DFT results

Crystal	Case	Method	Remark	Log10 of the rate constant of crossing the barrier in s⁻¹ (100 °C)	Log10 of the rate constant of crossing the barrier in s⁻¹ (200 °C)	Log10 of the rate constant of crossing the barrier in s⁻¹ (300 °C)	Log10 of the rate constant of crossing the barrier in s⁻¹ (400 °C)
amorphous SiO2 with 4.1 OH per nm²	reaction O-H* + O-La(C5H5)2* → (O)2La(C5H5)* + CpH (later ligand exchange; following O-H* + LaCp3 → O-La(C5H5)2* + CpH; the grafted La is bonded to one O and two OH of the surface), 1.45 nm² cell	transition-state theory on RPBE//r2SCAN+rVV10	r2SCAN+rVV10 missed its lab check on barriers; a higher saddle may lie on the way; one patch of a glass that a learned potential made	5.0	6.7	7.7	8.5